Simulation summary

When KNa2BN2 [I4/mmm] is calculated with r2SCAN+rVV10, the net spin moment is 0.0 μB/atom.
When Yb3Al5O12 [Ia-3d] is calculated with r2SCAN meta-GGA (remark: the magnetic order is undecided), the net spin moment is 0.0 μB/atom.
We ran r2SCAN meta-GGA on Hf3N4Sc2 [Immm] and found that its net spin moment is 0.0 μB/atom.
We ran r2SCAN meta-GGA on As4O9Sm2 [P-1] (remark: 4f moments left out) and found that its net spin moment is 0.0 μB/atom.
We ran r2SCAN+rVV10 on H2I3O9Rb [P1] and found that its net spin moment is 0.0 μB/atom.
When Ti4NbC4N [C2/m] is calculated with r2SCAN meta-GGA, the net spin moment is 0.0 μB/atom.
When CoFe2Mn [I4/mmm] is calculated with r2SCAN meta-GGA, the net spin moment is 0.7 μB/atom.
When Ag2HgO4Si [Fmm2] is calculated with HSE06 hybrid DFT, the net spin moment is 0.0 μB/atom.
We ran r2SCAN meta-GGA on Ga2PdTm [Cmcm] (remark: 4f moments left out) and found that its net spin moment is 0.0 μB/atom.
We ran r2SCAN+rVV10 on Sr2AlNbO6 [Fm-3m] and found that its net spin moment is 0.0 μB/atom.
We ran DFT (PBEsol) on β-NV2 and found that its net spin moment is 0.0 μB/atom.
We ran r2SCAN+rVV10 on Ge4TeSe3 [R3m] and found that its net spin moment is 0.0 μB/atom.
We ran r2SCAN+rVV10 on CaY2S4 [Pnma] and found that its net spin moment is 0.0 μB/atom.
We ran r2SCAN+rVV10 on PbSn3Te4 [Pm-3m] and found that its net spin moment is 0.0 μB/atom.
We ran r2SCAN meta-GGA on NdSe2 [P21/c] (remark: 4f moments left out) and found that its net spin moment is 0.0 μB/atom.
We ran r2SCAN meta-GGA on Ba3Ga2Pt [C2/c] and found that its net spin moment is 0.0 μB/atom.